Formula	Symmetry	Theory	Remark	Enthalpy of mixing ΔH_mix from the F-43m end members BePo and MgPo [meV atom⁻¹]
MgBePo2	P-4m2	GGA-PBEsol	doubtful: the cell and its end members may not have kept one structure	55.00